DFT results

compound, space group, case, functional, remark, result
monoclinic P21/c HfO2 with 12.5% of the cation sites substituted by P and 3.12% left vacant for charge compensation, -, "fully relaxed, single Hf27P4O64 SQS", r2SCAN+rVV10, not checked against measurements, average high-frequency dielectric constant ε∞ 4.26
hydroxylated h-La2O3(0001) with 10.0 OH/nm², -, "reaction O-H* + Hf(NMe2)4 → O-Hf(NMe2)3* + HNMe2 (first ligand exchange), 1.20 nm² supercell", r2SCAN+rVV10, not checked against measurements, "adsorption energy of the reactant before it reacts (negative values mean binding) -2.03 eV; net reaction energy including product desorption, from separated reactants to separated products -1.48 eV; energy of reaction from isolated reactants to isolated products, at the best site identified -2.42 eV; reaction energy from separated reactants to adsorbed products, before desorption -2.08 eV; desorption energy of the volatile product 0.60 eV"
splitting of chemisorbed SiF2CH3 into adsorbed SiFCH3 and a fluorine adatom on Si-terminated NiSi2(111), -, -, RPBE//rev-vdW-DF2, -, transition-state energy relative to the adsorbed reactant 1.09 eV
GaN, -, "potassium-on-gallium substitution (K_Ga), q = -2, n_def = 1 × 10²⁰ cm⁻³, no scattering by free carriers", HSE06 (partly with r2SCAN force constants) + T-matrix and Boltzmann transport, the same calculation in r2SCAN missed its lab check on dopants that give free carriers, average inverse relaxation time for phonon-defect scattering at 1 THz (mass term only) 0.0082 ns⁻¹; average inverse relaxation time for phonon-defect scattering at 1.5 THz (mass term only) 0.041 ns⁻¹; average inverse relaxation time for phonon-defect scattering at 2 THz (mass term only) 0.13 ns⁻¹; average inverse relaxation time for phonon-defect scattering at 3 THz (mass term only) 0.69 ns⁻¹; average inverse relaxation time for phonon-defect scattering at 4 THz (mass term only) 2.7 ns⁻¹; average inverse relaxation time for phonon-defect scattering at 6 THz (mass term only) 23 ns⁻¹
monoclinic ZrO2, "P21/c, No. 14", "selenium-on-oxygen substitution (Se_O), charge 0, on the O site with 3 Zr at 2.05 to 2.16 Å, atom: Zr with 7 O at 2.05 to 2.32 Å and 1 Se at 3.39 Å, 3.4 Å from the defect", r2SCAN meta-GGA, -, ground-state partial charge on zirconium from Bader analysis 2.66 e; Δq_Bader(Zr) relative to the pristine bulk 0.00 e
aqueous [SbF2(OH)3]²⁻, -, "roughly square pyramidal, singlet", B3LYP-D4/C-PCM with no outer waters, -, highest harmonic vibrational frequency 3774 cm-1
gas-phase dissociative ionization e⁻ + NHiPr → NiPr + H⁺ + 2 e⁻, -, parent molecule: isopropylaminyl radical, B2GP-PLYP-D3(BJ)//ωB97X-D3(BJ), not checked against measurements, 0 K thermochemical threshold energy 17.14 eV
single Rh atom adsorbed on Si(111) with a monolayer of Cl (one atop each top-layer Si atom), -, -, DFT (PBEsol), "the same calculation in r2SCAN+rVV10 missed its lab check on metal adatoms; the adatom is metastable, as it's lower once it enters or rearranges the surface; it lies within the top layers, so is no ordinary adatom", "Ead, free-atom reference (negative for exothermic adsorption) -5.053 eV"